Simulation summary

Formula, Symmetry, Method, Bulk modulus [GPa]
ZnSiPSb, I212121, DFT-LDA, 75